Simulation summary

We ran DFT (r2SCAN) on SrCo₂V₂O₈ (space group R3̄) and found that its largest spin moment on one atom is 2.630 μB.
When MnZnTe₂ (space group Cm) is calculated with DFT (LDA), the largest spin moment on one atom is 4.575 μB.